Simulation summary

We ran PBE on FeCo2Ni in P-6m2 and found that its DOS within ~0.2 eV of EF is 1.048 states/eV per atom, its mean carrier speed at the Fermi energy is 2.599 10⁵ m/s, its electron spin polarization in an energy window around EF is -62.15 % and its maximum spin magnetic moment on a single atom is 2.350 μ_B.
In experiments on Ni3Fe (phase not stated), the ordered moment is 2.91 μB (for Fe). When Ni3Fe in Pmmn is calculated with PBE, the DOS within ~0.2 eV of EF is 0.855 states/eV per atom, the electron spin polarization in an energy window around EF is -61.33 % and the maximum spin magnetic moment on a single atom is 2.743 μ_B.
We ran r²SCAN on CoAgSn2 in Pmn21 and found that its DOS within ~0.2 eV of EF is 0.398 states/eV per atom.
When Si2CGe in Cm (-3.6% biaxial strain in (010), no Poisson relaxation) is calculated with AM05, the DOS within ~0.2 eV of EF is 0.115 states/eV per atom.
We ran PBEsol on LaBiTi2O6 in P4/mmm and found that its DOS within ~0.2 eV of EF is 0.605 states/eV per atom.
When ZrSnTe4 in P3m1 is calculated with LDA, the DOS within ~0.2 eV of EF is 0.442 states/eV per atom.
We ran r²SCAN on CuInO2 in P4mm and found that its DOS within ~0.2 eV of EF is 0.344 states/eV per atom and its mean carrier speed at the Fermi energy is 5.097 10⁵ m/s.
When MnSnBi in Fmmm ((010)-plane biaxial strain: -0.75%) is calculated with PBE, the DOS within ~0.2 eV of EF is 0.612 states/eV per atom, the electron spin polarization in an energy window around EF is -18.06 %, the maximum spin magnetic moment on a single atom is 3.180 μ_B, the strain energy per atom is 1.039 meV/atom and the average in-plane stress (σxx + σyy)/2 (tensile > 0) is -0.812 GPa.
We ran LDA (VWN) on Au4CuAl5 in P-6m2 and found that its DOS within ~0.2 eV of EF is 0.403 states/eV per atom.
When epsilon-tantalum nitride in P-62m ((10-10)-plane biaxial strain: +1.5%) is calculated with PBE, the DOS within ~0.2 eV of EF is 0.104 states/eV per atom, the strain energy per atom is 9.713 meV/atom and the average in-plane stress (σxx + σyy)/2 (tensile > 0) is 8.907 GPa.
We ran PBE+D3(BJ) on InGa3N3Sb in Pmm2 (+1.6% uniaxial strain along [100]) and found that its DOS within ~0.2 eV of EF is 0.135 states/eV per atom.
We ran TPSS on Pb2NbRuO6 in P4/mmm and found that its DOS within ~0.2 eV of EF is 0.247 states/eV per atom, its electron spin polarization in an energy window around EF is -67.29 % and its maximum spin magnetic moment on a single atom is 0.809 μ_B.